The reaction O-H* + MoO2Cl2 → O-MoO2Cl* + HCl at a full inhibitor layer of butanethiol (bound by BuSH + OH* → C4H9S* + H2O; 3.8 per nm²) on m-HfO₂(-111) with surface hydroxyls present as bridging OH (2.3 nm⁻²) and terminal OH (2.3 nm⁻²) (1.31 nm² cell) was studied in rev-vdW-DF2//r2SCAN+rVV10 (remark: not checked against measurements; from a constrained structure, not a true saddle; the inhibitors move aside, over an unknown barrier; the products lie above the transition state), where its transition-state energy (relative to the separated reactants) equals 0.43 eV and its shift of the transition-state energy by the inhibitor (inhibited less uninhibited surface, each at its best site) equals 1.97 eV.

Within optB88-vdW//r2SCAN+rVV10, the reaction HfCp2Me2 → Hf(C5H5)Me2* + C5H5* (HfCp2Me2 = bis(cyclopentadienyl)dimethylhafnium) at a full inhibitor layer of 3-hexyne (bound by hexyne → C6H9* + ½ H2; 3.2 per nm²) on bare Ru(0001) (1.57 nm² cell) (remark: not checked against measurements; from a constrained structure, not a true saddle) is found to have a transition-state energy (relative to the separated reactants) of 3.37 eV and an activation barrier (from the adsorbed state) of 4.19 eV.